Task: estimate the PET-OMAD-S (machine-learned potential) result for a neutral Bi vacancy (next to 8 Bi and 4 Ca) in Ca2InBi5 (space group I4/mmm) (32-atom cell, from the pure elements).
Answer: formation energy 0.47 eV

Task: estimate the rev-vdW-DF2 result for a neutral aluminum-on-magnesium antisite (next to 1 Al, 3 Mg and 12 Zn) in Mg<sub>3</sub>Zn<sub>8</sub>Al (space group Cm) (36-atom cell, from the pure elements) (remark: doubtful: it includes the strain energy of another functional's geometry).
Answer: formation energy 0.66 eV

Q: What does DFT (r2SCAN) give for a neutral zinc vacancy (site 1 of 2) in Ca<sub>5</sub>Zn<sub>2</sub>Sb (space group Fmmm) (32-atom cell, from the pure elements)?
A: The formation energy is 0.84 eV.

Q: What does r²SCAN+D3(BJ) give for a neutral tungsten vacancy in NbWS<sub>3</sub>Te (space group Pm) (36-atom cell, from the pure elements)?
A: The formation energy is 4.17 eV.